solid Ti(C15H28N3)(NMe2)3 (C15H28N3 has SMILES CN(C)C(=NC1CCCCC1)[N-]C1CCCCC1), molecular crystal, space group P21/c, 4 formula units per primitive cell; rev-vdW-DF2; mean Ti-N bond length 2.029 Å; shortest intermolecular H···H distance 2.08 Å; shortest intermolecular d(C···H) 2.81 Å; shortest intermolecular C···C distance 3.62 Å
solid Ti(C14H24N)(C7H7) (C14H24N has SMILES Cc1c(C(C)(C)C)[n-]c(C(C)(C)C)c1C, C7H7 has SMILES C1=CC=C[CH-]C=C1), molecular crystal, space group P212121, 4 formula units per primitive cell, hypothetical packing copied from the Zr analogue; rev-vdW-DF2; mean Ti-N bond length 2.188 Å; mean Ti-C bond length 2.268 Å; shortest intermolecular H···H distance 2.17 Å; shortest intermolecular d(C···H) 2.82 Å; shortest intermolecular C···C distance 3.49 Å